First-principles data

| formula | case | method | remark | result |
|---|---|---|---|---|
| unsupported 6-cation-layer ZrO2 (111) slab cleaved from the monoclinic P21/c phase | 2 Zr of the outermost cation layer replaced by La, with 1 O vacancy, per 49 Å² cell, no adsorbates | r2SCAN on r2SCAN+rVV10 geometries | not checked against measurements | dopant solution energy (source: hexagonal La2O3, sink: monoclinic ZrO2) -0.723 eV per La; change in E_vac(dopant side) − E_vac(far side) due to doping -0.53 eV |
| unsupported 6-cation-layer Hf0.5Zr0.5O2 (-111) slab cleaved from the monoclinic P21/c phase | Hf and Zr in alternate planes, with 2 H2O taken up on each face, doped with 1 La for Hf and 1 interstitial H per 44 Å² cell, dopants in the outermost cation layer at the face with the higher vacuum level before doping | PBEsol on r2SCAN+rVV10 geometries | not checked against measurements | solution energy with chemical potentials set by H2O, hexagonal La2O3 and monoclinic HfO2 -0.632 eV per La |
| unsupported (110) slab of rutile TiO2 (space group P42/mnm) containing 6 cation layers | 2×1 in-plane supercell, bare slab, 2 La replacing Ti plus 1 O vacancy in a 38 Å² cell, dopants in the film's middle layers | one-shot HSE06 on r2SCAN+rVV10 orbitals and geometries | not checked against measurements | solution energy (taking up hexagonal La2O3 and giving off rutile TiO2) 0.373 eV per La |